Simulation summary

half-Heusler YPdBi (F-43m), electrons by HSE06 + SOC → Seebeck coefficient α for a doping density of 1e+18/cm³ at 900 K -20 uV/K, Seebeck coefficient α for a doping density of 1e+19/cm³ at 900 K -43 uV/K, Seebeck coefficient α for a doping density of 1e+20/cm³ at 900 K -192 uV/K, Seebeck coefficient α for a doping density of 1e+21/cm³ at 900 K -126 uV/K
diamond cubic Si (Fd-3m), electrons by r2SCAN + SOC (remark: The undoped crystal's own electrons and holes change the coefficient by 10 μV/K or more up to 10¹⁹ per cm³ at 900 K, and the second set's often at heavier doping and lower temperature too. Those values hang on the gap, and on giving electrons and holes the same relaxation time. r2SCAN usually makes a gap too narrow. HSE06 gives these bands a gap of 1.13 eV) → Seebeck coefficient α for a doping density of 1e+18/cm³ at 600 K -600 uV/K, Seebeck coefficient α for a doping density of 1e+19/cm³ at 600 K -407 uV/K, Seebeck coefficient α for a doping density of 1e+20/cm³ at 600 K -220 uV/K, Seebeck coefficient α for a doping density of 1e+21/cm³ at 600 K -87 uV/K